Calculations on an In vacancy defect in InGaZnO₄ (P2/m) (Ga and Zn ordered in rows, charge 0, spin 1/2, on the In site with 6 O at a mean 2.19 Å, about C1 symmetry, nucleus: O with 1 Ga at 1.87 Å and 2 Zn at 1.95 to 1.97 Å, 3.55 Å from the atom with the most spin) with PBEsol on HSE06 geometries (remark: the state is in doubt) yield an isotropic ¹⁷O hyperfine coupling a of -3.94 MHz, an axial ¹⁷O hyperfine coupling b (A∥ = a + 2b) of -3.86 MHz, a quadrupole coupling eQVzz/h of ¹⁷O of 2.77 MHz and a net spin on the atom (in its Voronoi cell) of 0.022 electrons.
With PBEsol on HSE06 geometries, we obtain for a substitutional N impurity at the O site in theta-Al₂O₃ (charge 0, spin 1/2, on the O site with 3 Al at a mean 1.79 Å, about Cs symmetry, nucleus: O with 3 Al at 1.76 to 1.88 Å, 2.9 Å from the atom with the most spin) an isotropic ¹⁷O hyperfine coupling a of -2.05 MHz, an axial ¹⁷O hyperfine coupling b (A∥ = a + 2b) of -4.69 MHz, a quadrupole coupling eQVzz/h of ¹⁷O of 3.39 MHz and a net spin on the atom (in its Voronoi cell) of 0.028 electrons.
With HSE06, we obtain for an interstitial W atom in monoclinic HfO₂ (charge +1, spin 1/2, about C1 symmetry, nucleus: O with 4 Hf at 2.13 to 2.35 Å, 2.85 Å from the atom with the most spin) an isotropic ¹⁷O hyperfine coupling a of -30.6 MHz, an axial ¹⁷O hyperfine coupling b (A∥ = a + 2b) of -6.57 MHz, a quadrupole coupling eQVzz/h of ¹⁷O of 0.60 MHz, a field-gradient asymmetry η of 0.78, a net spin on the atom (in its Voronoi cell) of 0.059 electrons and a net s spin on the atom (in its PAW sphere) of 0.004 electrons.
With r2SCAN on HSE06 geometries, we obtain for a vacancy of O next to a vacancy of O in cubic Y2O3 (Ia-3) (charge +1, spin 1/2, about C2 symmetry, nucleus: O with 4 Y at 2.18 to 2.35 Å, 5.45 Å from the atom with the most spin, mean of 2 alike) (remark: in a test radical the isotropic part was over 25% off the all-electron value) an isotropic ¹⁷O hyperfine coupling a of -6.88 MHz and an axial ¹⁷O hyperfine coupling b (A∥ = a + 2b) of -1.07 MHz.
Calculations on an interstitial N atom in monoclinic ZrO₂ (charge +2, spin 1/2, about C1 symmetry, nucleus: O with 3 Zr at 2.04 to 2.15 Å, 2.56 Å from the atom with the most spin) with PBEsol on HSE06 geometries yield an isotropic ¹⁷O hyperfine coupling a of -3.71 MHz, an axial ¹⁷O hyperfine coupling b (A∥ = a + 2b) of -1.92 MHz, a quadrupole coupling eQVzz/h of ¹⁷O of -0.62 MHz and a net spin on the atom (in its Voronoi cell) of 0.011 electrons.
Calculations on an In vacancy defect in cubic In₂O₃ (charge +1, spin 1, on the In site with 6 O at a mean 2.19 Å, about C1 symmetry, nucleus: O with 3 In at 2.17 to 2.29 Å, with the most spin) with r2SCAN on HSE06 geometries (remark: a lower, rearranged state exists; the state is in doubt; in a test radical the isotropic part was over 25% off the all-electron value) yield an isotropic ¹⁷O hyperfine coupling a of -43.8 MHz and an axial ¹⁷O hyperfine coupling b (A∥ = a + 2b) of -56.3 MHz.
Calculations on a vacancy–F defect pair (Vac_Zn–F_O) in wurtzite ZnO (P6₃mc) (charge +1, spin 1, about Cs symmetry, nucleus: O with 4 Zn at 1.95 to 1.98 Å, 3.02 Å from the atom with the most spin, mean of 2 alike) with PBEsol on HSE06 geometries yield an isotropic ¹⁷O hyperfine coupling a of -0.62 MHz, an axial ¹⁷O hyperfine coupling b (A∥ = a + 2b) of -3.38 MHz, a quadrupole coupling eQVzz/h of ¹⁷O of -0.53 MHz and a net spin on the atom (in its Voronoi cell) of 0.045 electrons.
With PBEsol on HSE06 geometries, we obtain for C on Si's site next to Sn on Si's site in α-quartz SiO2 (P3221) (charge +1, spin 1/2, about C1 symmetry, nucleus: O with 2 Si at 1.60 to 1.62 Å, 2.56 Å from the atom with the most spin) an isotropic ¹⁷O hyperfine coupling a of 0.09 MHz, an axial ¹⁷O hyperfine coupling b (A∥ = a + 2b) of -16.9 MHz, a quadrupole coupling eQVzz/h of ¹⁷O of -4.56 MHz and a net spin on the atom (in its Voronoi cell) of 0.100 electrons.